{"compound": "Sn(NMe2)4 adsorbed on α-cristobalite SiO2(101) with 4.9 Si-CH3 per nm²", "system": "coverage 0.61 per nm², intact", "method": "RPBE-D3//r²SCAN+rVV10", "remark": "not checked against measurements; at best metastable, as a reacted form is lower in r2SCAN+rVV10", "E_ads (negative for stable adsorption) [eV]": -0.58}